According to r2SCAN+rVV10, a (114)-oriented surface of ZrGa$_2$ [I4$_1$/amd, #141] has a work function φ of 4.27 eV.
According to r2SCAN meta-GGA, a (001)-oriented surface of Ga$_2$VO$_4$ [Imma, #74] has a surface energy of 0.96 J/m².
At the the study of a defect in HSE06 (on r2SCAN's structures) level, the potassium vacancy in KNaPrNbO$_5$ [P4/nmm, #129] (remark: 4f levels left out) shows a defect acceptor charge transition level (CTL) relative to E$_V$ from the HSE06 hybrid functional of 0.71 eV and a min(E$_T$ − E$_V$, E$_C$ − E$_T$) for the deepest defect level in HSE06 of 0.71 eV.
At the r2SCAN meta-GGA level, Ba3Hf2O7 [I4/mmm] shows a separation between the STH level and the top of the valence band of 1.46 eV and a STH binding energy of 0.484 eV.
According to r2SCAN+rVV10, antiperovskite Mn$_3$InN [Pm$\bar{3}$m, #221] has an elongation of the Wulff shape of 1, an ECS flatness of 1, a percentage of total facet area from the dominant form in the equilibrium morphology of 59 %, an average surface energy of the equilibrium crystal shape of 1.355 J/m², an E$_{form}$ (5 nm NP) of -0.224 eV per atom and a particle sphericity from the Wulff construction of 0.93.
At the r2SCAN+rVV10, against HSE06's band edges level, an antimony substitutional on selenium in Ge$_4$SeS$_3$ [P$\bar{1}$, #2] shows a donor level below the CBM of 1.58 eV, an acceptor ionization energy ΔE$_A$ from the valence band edge of 0.30 eV, a deepest defect level measured from the nearest band edge of 0.30 eV, a peak emission energy E$_{em}$ of the defect of 1.12 eV and a classical capture barrier of 1.50 eV.
At the r2SCAN meta-GGA level, a (103)-oriented surface of scheelite-type ZrSiO$_4$ shows a surface energy of 1.43 J/m².
According to r2SCAN meta-GGA, a (301)-oriented surface of ZrPd$_4$Au$_4$ [I4/mmm, #139] has an adsorption energy of the undissociated H$_2$S molecule with the r²SCAN meta-GGA of -0.82 eV.
According to r2SCAN meta-GGA, the (110) surface of B2 FeRh [Pm-3m] has an adsorption energy of the undissociated CH$_4$ molecule with the r²SCAN meta-GGA of -0.06 eV.
According to r2SCAN+rVV10, Ba7TiN6 [Pbcn] has a modulus of rigidity (G) of 24 GPa and a Young modulus of 64 GPa.
According to r2SCAN meta-GGA, GdZn [Pm-3m] has a largest atomic magnetic moment of 7.29 Bohr magnetons, a magnetization of 1.96 T, an absolute spin polarisation at the Fermi level of 12 % and an E(lowest non-FM order) − E(FM) of 34 meV per magnetic atom. Experiment gives it a saturation moment per atom of 3.35 μB (CsCl type).
According to r2SCAN+rVV10, Ag$_8$Hg$_3$PdSn$_4$Se$_{16}$ [Cm, #8] has a largest atomic magnetic moment of 0.67 Bohr magnetons, a magnetization of 0.00 T and an E(lowest non-FM order) − E(FM) of -5 meV per magnetic atom.